- PbSi$_4$C$_5$ [P3m1]: PBE+D3 (remark: doubtful: it includes the strain energy of another functional's geometry) E$_{form}$ 0.3 eV atom⁻¹
- ordered Cs$_{0.5}$Rb$_{0.5}$F [R$\bar{3}$m]: PET-MAD-S 1.6 (machine-learned potential) E$_{form}$ -2.9 eV atom⁻¹
- NbWGeSi$_3$ [Cm]: MACE-MPA-0 (machine-learned potential) E$_{form}$ -0.3 eV atom⁻¹
- CrTiCN [P4/mmm]: PET-OMat-S (machine-learned potential) (remark: not the ground state) E$_{form}$ -0.7 eV atom⁻¹
- CsPt$_2$Se$_3$ [R$\bar{3}$m]: GGA-PBEsol E$_{form}$ -0.6 eV atom⁻¹
- In$_3$Bi [Fm$\bar{3}$m]: PET-MAD-S 1.6 (machine-learned potential) E$_{form}$ 0.0 eV atom⁻¹
- FeSb2 [Pa-3]: rVV10 E$_{form}$ 0.2 eV atom⁻¹; vs observed: FeSb2 (Pnnm): formation enthalpy -15.1 kJ/mol (298 K)
- PbCd4S4Se [I-4m2]: LDA E$_{form}$ -0.6 eV atom⁻¹
- CrNbC$_2$ [P$\bar{6}$m2]: MACE-MPA-0 (machine-learned potential) E$_{form}$ 0.0 eV atom⁻¹
- NbRuCoAl [P4mm]: SevenNet-0 (machine-learned potential) (remark: doubtful: it relaxed to a cell whose proportions differ from the given one's by over 8%) E$_{form}$ -0.5 eV atom⁻¹
- CsGeClI$_2$ [Pmmm]: PET-OMAD-S (machine-learned potential) E$_{form}$ -1.1 eV atom⁻¹
- Au$_2$In$_6$Sn [P$\bar{3}$m1], P$\bar{3}$m1 ordering, 17% unlike pairs: GGA-PBE (remark: doubtful: it includes the strain energy of another functional's geometry) E$_{form}$ -0.1 eV atom⁻¹
- CGeSi4 [Imm2]: PET-MAD-S 1.6 (machine-learned potential) E$_{form}$ 0.2 eV atom⁻¹
- PbBeS$_2$ [P3m1]: LDA (remark: doubtful: it includes the strain energy of another functional's geometry) E$_{form}$ -0.6 eV atom⁻¹
- defect chalcopyrite CdAl2S4 [I-4]: GGA-PBE E$_{form}$ -1.0 eV atom⁻¹
- AlSb (aluminum antimonide) [F$\bar{4}$3m]: revTPSS E$_{form}$ -0.1 eV atom⁻¹; vs observed: formation enthalpy -12.034 kcal/mol, or -0.26092 eV/atom (298 K)
- HfV [Pm-3m]: MACE-MPA-0 (machine-learned potential) (remark: not the ground state) E$_{form}$ 0.2 eV atom⁻¹
- Pd$_6$AlBBi [P$\bar{6}$]: r²SCAN E$_{form}$ -0.4 eV atom⁻¹
- CsGeBrI2 [P4/mmm]: PET-MAD-S 1.6 (machine-learned potential) E$_{form}$ -1.2 eV atom⁻¹
- MoSi2-type Au$_2$Al [I4/mmm]: rVV10 (remark: doubtful: it includes the strain energy of another functional's geometry) E$_{form}$ -0.3 eV atom⁻¹; vs observed: Au2Al (phase not stated): formation enthalpy -25 kcal/mol (298 K)
- InFeO$_3$ [R$\bar{3}$]: GGA-PBEsol (remark: doubtful: it includes the strain energy of another functional's geometry) E$_{form}$ -1.5 eV atom⁻¹
- Pb2ZnO3 [Immm]: GGA-PBE E$_{form}$ -1.0 eV atom⁻¹
- HfTa$_3$Si$_4$ [Pmmn]: PET-OMAD-S (machine-learned potential) E$_{form}$ -0.4 eV atom⁻¹
- Ag$_3$In$_3$SnSb [Pm]: PET-OMAD-S (machine-learned potential) E$_{form}$ 0.0 eV atom⁻¹